First-principles data

TiCl2 (R3m), sheet, 1 layer; rVV10; computed minimum direct band gap 1.164 eV
Bi₃InSe₆ (Cmc2₁, orthorhombic); HSE06; computed minimum direct band gap 1.416 eV
K4H3F (I4/mmm), (100) surface, 8.2 Å film; HSE06; computed minimum direct band gap 3.968 eV
GeBi₂S₂Te₂ (R3m, rhombohedral); optB88-vdW; computed minimum direct band gap 0.670 eV
zinc carbodiimide (I4̄2d, tetragonal), (110) facet, t_film = 12.4 Å; GGA-PBEsol; computed minimum direct band gap 3.503 eV
RbKSe5 (Cm), (010) surface, 16.8 Å film; HSE06; computed minimum direct band gap 1.721 eV
InGaTe₃ (P2₁/c, monoclinic), (001) facet, t_film = 22.1 Å; GGA-PBEsol; computed minimum direct band gap 0.729 eV
CdHg₂S₃ (Imm2, orthorhombic), (100) facet, t_film = 10.4 Å; MS-B86bl; computed minimum direct band gap 1.050 eV
Sn₂GeS₂Se₄ (C2/m, monoclinic), 2D sheet, 2-layer; r2SCAN+D3(BJ)-ATM; computed minimum direct band gap 0.716 eV
YAlN2 (Pna21); optB88-vdW; computed minimum direct band gap 2.460 eV
Cd₂HgO₃ (Imm2, orthorhombic); HISS+SOC; computed minimum direct band gap 0.962 eV; hole effective mass mh* harmonically averaged over directions 0.524 mₑ
dibarium trisilicate (P2₁/c, monoclinic); HSE06; computed minimum direct band gap 6.295 eV
Li₂TaO₃ (C2/m, monoclinic), (010) facet, t_film = 4.4 Å; HSE06; computed minimum direct band gap 3.341 eV
MgCuP (P6₃mc, hexagonal), (112̄0) facet, t_film = 5.9 Å; HSE06 (remark: doubtful: the cells may differ in a second way, such as a distortion that only some of them made, so their differences needn't come from the stated change); computed minimum direct band gap 2.082 eV
MgAs₂O₆ (P3̄1m, trigonal), (112̄0) facet, t_film = 9.6 Å; HSEsol; computed minimum direct band gap 4.034 eV
Ca2ZrO4 (Pbam), (100) surface, 5.7 Å film; HISS; computed minimum direct band gap 3.710 eV
Pt4S5Te3 (Pm), sheet, 1 layer; TASK; computed minimum direct band gap 1.303 eV
AsSe₂ (C2/m, monoclinic), 2D sheet, 3-layer; LDA; computed minimum direct band gap 0.877 eV
InRhO₃ perovskite; HISS; computed minimum direct band gap 3.389 eV
lithium hexafluoroplatinate(IV) (P4₂/mnm, tetragonal), (100) facet, t_film = 7.0 Å; HISS; computed minimum direct band gap 1.343 eV
Ge₂Si₁₀H₃, 2D sheet; HSE06; computed minimum direct band gap 1.833 eV
SrCa₄O₅ (C2/m, monoclinic), (010) facet, t_film = 5.1 Å; r²SCAN; computed minimum direct band gap 1.842 eV
Li₂ZnSiS₄ (I4̄, tetragonal); HISS; computed minimum direct band gap 4.977 eV
alpha-GaBr2 (Pnna), (001) surface, 5.0 Å film; HSE06; computed minimum direct band gap 4.430 eV